Formula	Symmetry	Method	Formation energy from the elements [eV per atom]	measured
spinel Y2CdSe4	Fd-3m	r²SCAN	-1.8	-
Sr2Sb2O5	P21/m	HSE	-2.2	-
TeO3	R-3c	HSE	-0.8	formation enthalpy -348 kJ/mol, or -0.902 eV/atom (298 K)
AgHg2AlTe4	I-42m	r²SCAN+rVV10	-0.3	-
BaSrAs3	Pnna	r²SCAN+rVV10	-1.1	-
Rb2GeTeO6	Imma	r²SCAN	-1.5	-
NbNi2B2	Pmmn	r²SCAN	-0.3	-
AlGeSe3	P-31m	r²SCAN+D4	-0.6	-
AgCdSb	F-43m	r²SCAN+rVV10	0.0	-
PdTeSe	P-3m1	optB86b-vdW	-0.3	-
Ca2P2Se6	P21/c	r²SCAN+rVV10	-1.1	-
MgHgSe2	Pmn21	HSE	-0.9	-
Sr2HgS3	Fdd2	r²SCAN	-1.6	-
AgAuTeSe3	P21/m	r²SCAN+rVV10	-0.1	-
Ta2NbTe6	Cm	r²SCAN+D4	-0.5	-
Zr6CN2	P42/mnm	r²SCAN	-1.2	-